First-principles data

4H-SiC in P63mc, Zn on Si's site, 4H polytype, charge -1, spin 1/2, on the hexagonal site of Si, about Cs symmetry, nucleus: Si with 4 C at 1.85 to 1.89 Å, 1.85 Å from the atom with the most spin | PBEsol on HSE06 geometries (remark: a mean over unlike nuclei or directions; the isotropic part lacks core polarization) | A_iso(²⁹Si): 14.5 MHz | A_dip(²⁹Si) (A∥ = A_iso + 2A_dip): -0.13 MHz
diamond cubic silicon in Fd-3m, substitutional B paired with substitutional In, charge -1, spin 1/2, about C3v symmetry, nucleus: Si with 4 Si at 2.36 Å, 5.69 Å from the atom with the most spin, mean of 3 alike | DD-PBE0 on HSE06 geometries (remark: the isotropic part lacks core polarization) | A_iso(²⁹Si): -5.78 MHz | A_dip(²⁹Si) (A∥ = A_iso + 2A_dip): -1.73 MHz
β-silicon nitride in P6₃/m, B replacing Si paired with C replacing Si, charge +1, spin 1, about Cs symmetry, nucleus: Si with 4 N at 1.70 to 1.81 Å, 1.81 Å from the atom with the most spin | HSE (remark: the isotropic part lacks core polarization) | A_iso(²⁹Si): 21.3 MHz | A_dip(²⁹Si) (A∥ = A_iso + 2A_dip): 0.63 MHz